Formula, Symmetry, Case, Theory, Remark, Result
reaction MoCp2Cl2* + Al(CH3)3* → MoCp2Cl* + Al(CH3)3Cl* on Mo(110), -, -, r²SCAN+rVV10//rev-vdW-DF2, "the same calculation in rev-vdW-DF2 missed its lab check; the barrier may be far too high, as the path may not begin at the reactant's lowest pose; only an estimate, as no saddle converged", activation barrier from the separately adsorbed reactants 0.55 eV
alpha-alumina, -, "pair made of a C substitutional on O and a Si substitutional on Al (C_O–Si_Al), charge +2, spin 1/2, about C1 symmetry, nucleus: O with 4 Al at 1.83 to 1.99 Å, 2.51 Å from the atom with the most spin", DFT-HSE06, -, principal ¹⁷O hyperfine value (smallest in size) -9.26 MHz; principal ¹⁷O hyperfine value (middle in size) -9.30 MHz; principal ¹⁷O hyperfine value (largest in size) -36.9 MHz; core-polarization part of the isotropic ¹⁷O hyperfine coupling 7.22 MHz
4H-silicon carbide, -, "pair made of a Ga substitutional on Si and a Sc substitutional on Si (Ga_Si–Sc_Si), 4H polytype, charge -1, spin 1/2, on the hexagonal site of Si and the quasi-cubic site of Si, about Cs symmetry, nucleus: Si with 4 C at 1.87 to 1.89 Å, 4.51 Å from the atom with the most spin, mean of 2 alike", r²SCAN on HSE06 geometries, the isotropic part lacks core polarization, isotropic ²⁹Si hyperfine coupling a -4.85 MHz; axial ²⁹Si hyperfine coupling b (A∥ = a + 2b) -1.94 MHz
O₂* → 2 O* on O-precovered Rh(211) (7.5 O/nm²), -, cell cross-section 1.07 nm^2, rev-vdW-DF2, not checked against measurements; an adsorbed state may be short-lived, reaction energy (each species adsorbed separately) -1.35 eV
"RuCp2 adsorbed on TiN(111), with a full layer of F in the places of the next N", -, "coverage 1.08 per nm², intact", rev-vdW-DF2, not checked against measurements; an idealized termination, adsorption energy (negative if bound) -0.37 eV
HF/HCl cleavage of the Si-O bond in Si(OH)₂F-OH in water, -, "associative reaction path, 1 M etchant as a preformed complex, 3 added explicit waters", LC-ωPBE-D3(BJ)/SMD//B3LYP-D4, this method missed its lab check; the change with temperature is unreliable, "log10 of the Eyring rate per bond in s⁻¹ (80 °C, 1 mol/L of preassociated etchant) 4.0"
α-quartz silica, P3₂21, "pair made of a Sn substitutional on Si and Cu in an interstitial position (Sn_Si–Cuᵢ), charge 0, spin 1/2, about C1 symmetry, nucleus: Cu with 3 O at 1.97 to 2.05 Å, part of the defect, 3.0 Å from the atom with the most spin", DD-PBE0 on HSE06 geometries, transition-metal guests' couplings missed their lab check; this charge is never the stable one, isotropic ⁶³Cu hyperfine coupling a -16.8 MHz; axial ⁶³Cu hyperfine coupling b (A∥ = a + 2b) -2.62 MHz
the reaction N2H4* → 2 NH2* on Ru(0001) precovered with 2.9 tmm per nm², -, "1.02 nm² cell, tmm: trimethylenemethane", RPBE//rev-vdW-DF2, "the reactant is unbound in this method, so this means little", activation barrier from the adsorbed reactant 0.42 eV
wurtzite aluminum nitride, -, "pair made of a Ca substitutional on Al and a Zn substitutional on Al (Ca_Al–Zn_Al), charge +1, spin 3/2, about Cs symmetry, nucleus: N with 3 Al at 1.90 to 1.95 Å and 1 Ca at 2.22 Å, with the most spin, mean of 2 alike", r²SCAN on HSE06 geometries, a state with opposed spins is lower; the ground state is unsure; in a test radical the isotropic part was over 25% off the all-electron value, isotropic ¹⁴N hyperfine coupling a 13.5 MHz; axial ¹⁴N hyperfine coupling b (A∥ = a + 2b) 10.8 MHz
"gallium zinc oxide (amorphous, 1 Ga per 1 Zn)", -, "Ga atom (with a share of the trapped electrons; neighbours O at 1.92, 1.92 and 2.07 Å; nearest metal Zn at 2.36 Å; 3.43 Å from the defect) at interstitial H (charge -1; as a hydroxyl; nearest metals Ga at 2.4 Å, Zn at 2.5 Å, Zn at 2.5 Å, Ga at 2.8 Å and Ga at 3.0 Å)", HSE06 on r²SCAN geometries, such values missed their lab check; a learned potential made the glass; metals trap two of the electrons, quadrupole coupling C_Q of ⁷¹Ga -26.7 MHz; field-gradient asymmetry η 0.81
near-interface Ge dangling-bond defect backed by one Ge and two Si at SiO₂ on relaxed Si₀.₇₅Ge₀.₂₅(001), -, "1.4 Å into the Si0.75Ge0.25 from interface 1, total charge 0, reaction: Ge• + H2O → Ge-OH + H", DFT-r2SCAN, "one path at one site in one model; the released atom ends up bonded, not free; more than one step, with one saddle converged; the products have a lower arrangement; only H's modes are counted; not checked against measurements", zero-point correction to the forward barrier (with hydrogen) -0.225 eV; zero-point correction to the forward barrier (with deuterium) -0.159 eV; zero-point correction to the reverse barrier (with hydrogen) -0.092 eV; zero-point correction to the reverse barrier (with deuterium) -0.065 eV; zero-point correction to the reaction energy (with hydrogen) -0.133 eV; zero-point correction to the reaction energy (with deuterium) -0.094 eV
vapor-phase conversion of Ga(C₂H₅)₃ to Ga(CH₃C(O)O)(C₂H₅)₂ by protonolysis with CH₃C(O)OH (byproduct C₂H₆), -, -, transition-state theory with Eckart tunneling on PBE0-D3(BJ)//ωB97X-D3(BJ), "the same calculation in ωB97M-V missed its lab check on rates; overstated, as the saddle lies below the reactants", "log10 of the rate constant in cm³ molecule⁻¹ s⁻¹ (100 °C, high-pressure limit) -10.1; log10 of the rate constant in cm³ molecule⁻¹ s⁻¹ (200 °C, high-pressure limit) -11.2; log10 of the rate constant in cm³ molecule⁻¹ s⁻¹ (300 °C, high-pressure limit) -11.9; log10 of the rate constant in cm³ molecule⁻¹ s⁻¹ (400 °C, high-pressure limit) -12.4"